DFT results

- beta-Si₃N₄, Ti(Si) defect: r²SCAN (remark: this charge state isn't settled) distance from the Ti atom to its nearest neighbour, N (charge +1) 1.87 Å, displacement of the Ti atom from the lattice site (charge +1) 0.09 Å, distance from the Ti atom to its nearest neighbour, N (charge -2) 1.91 Å, displacement of the Ti atom from the lattice site (charge -2) 0.34 Å
- h-BN, Ti(B) defect: r2SCAN+rVV10 distance from the Ti atom to its nearest neighbour, N (charge +1) 1.82 Å, displacement of the Ti atom from the lattice site (charge +1) 0.99 Å, distance from the Ti atom to its nearest neighbour, N (charge 0) 1.90 Å, displacement of the Ti atom from the lattice site (charge 0) 1.19 Å, distance from the Ti atom to its nearest neighbour, N (charge -1) 1.93 Å, displacement of the Ti atom from the lattice site (charge -1) 1.30 Å
- YAl₃N₄ [Cm, #8], Ti(Y) defect, ordered alloy: DD-RSH-CAM distance from the Ti atom to its nearest neighbour, N (charge +1) 1.86 Å, displacement of the Ti atom from the lattice site (charge +1) 0.02 Å, distance from the Ti atom to its nearest neighbour, N (charge 0) 1.96 Å, displacement of the Ti atom from the lattice site (charge 0) 0.01 Å
- ScAl₇N₈ [Cm, #8], Ti(Sc) defect, ordered alloy: HSE distance from the Ti atom to its nearest neighbour, N (charge +1) 1.89 Å, displacement of the Ti atom from the lattice site (charge +1) 0.02 Å, distance from the Ti atom to its nearest neighbour, N (charge 0) 1.96 Å, displacement of the Ti atom from the lattice site (charge 0) 0.05 Å, distance from the Ti atom to its nearest neighbour, N (charge -1) 2.05 Å, displacement of the Ti atom from the lattice site (charge -1) 0.18 Å